DFT results

rev-vdW-DF2 predicts that a two-dimensional crystal of CrPt3Se8 [P2/m] (2-layer stack) has a ⟨dNN⟩ of 2.516 Å, a thickness between the outermost atoms of 7.952 Å and a mean interlayer spacing ⟨d⟩ of 5.143 Å. PBE gives a (10-10)-oriented surface of NiAs-type CrTe [P6_3/mmc] (slab thickness = 7.0 Å) a work function of 4.42 eV. PBEsol gives Ta2As3P [Cm] a minimum nearest-neighbour distance of 2.410 Å. PET-MAD-S 1.6 (machine-learned potential) gives Al5P3As2 [Imm2] an average volume per atom of 21.5 Å3/atom.